At the r2SCAN ΔSCF on HSE06 geometries level, a Si atom (bonded to 3 Si at 2.39 to 2.44 Å; 0.0 Å from the defect's centre; 0.5 Å into the Si from the interface) at a Si dangling bond (backed by three Si, a model of the Pb1 centre) (charge -1; 0.5 Å into the Si from the interface) in a stack of SiO$_2$-covered Si(001) (model #4) (remark: atoms' shifts narrowly missed their lab check; one small model of the interface; the frozen core made Si's shifts 12% too large in test molecules) shows a Si 2p CLS vs. the same atom with the defect absent of -1.59 eV.